First-principles data

[rev-vdW-DF2] HiPr-amd adsorbed on Co(0001), HiPr-amd: N,N'-diisopropylacetamidine (remark: this method missed its lab check on binding energies): adsorption free energy in the harmonic approximation at 200 °C and 10 Pa = 0.11 eV, adsorption free energy in the harmonic approximation at 300 °C and 10 Pa = 0.44 eV, adsorption free energy in the harmonic approximation at 400 °C and 10 Pa = 0.78 eV
[r2SCAN+rVV10//rev-vdW-DF2] N2 adsorbed on IrAl(110) exposing both Al and Ir atoms (remark: the same calculation in rev-vdW-DF2 missed its lab check on binding energies): adsorption free energy in the harmonic approximation at 200 °C and 10 Pa = 0.41 eV, adsorption free energy in the harmonic approximation at 300 °C and 10 Pa = 0.64 eV, adsorption free energy in the harmonic approximation at 400 °C and 10 Pa = 0.86 eV
[r2SCAN+rVV10//rev-vdW-DF2] AlH2(CH3) adsorbate on γ-phase TiAl(110) with Al termination (remark: the same calculation in rev-vdW-DF2 missed its lab check on binding energies; the slab's lower magnetic state isn't used): adsorption free energy in the harmonic approximation at 200 °C and 10 Pa = -1.00 eV, adsorption free energy in the harmonic approximation at 300 °C and 10 Pa = -0.74 eV, adsorption free energy in the harmonic approximation at 400 °C and 10 Pa = -0.48 eV
[RPBE//rev-vdW-DF2] RuO4* on Ru(10-11) (remark: the same calculation in rev-vdW-DF2 missed its lab check on binding energies; some starts fell apart, so it may be short-lived): adsorption free energy in the harmonic approximation at 200 °C and 10 Pa = -3.11 eV, adsorption free energy in the harmonic approximation at 300 °C and 10 Pa = -2.85 eV, adsorption free energy in the harmonic approximation at 400 °C and 10 Pa = -2.60 eV